compound & symmetry & case & method & defect formation energy [eV] \\
\hline
Sr-Mg-In compound Sr2Mg5In3 & P-4m2, tetragonal & neutral In(Mg) (site 4 of 4), 30-atom supercell, elemental reference states & PET-OMat-S (machine-learned potential) & -0.64 \\
rubidium beryllium iodide (RbBeI3) & C2/m, monoclinic & neutral Vac(I) (3-fold site), 30-atom supercell, elemental reference states & r2SCAN meta-GGA & 3.01 \\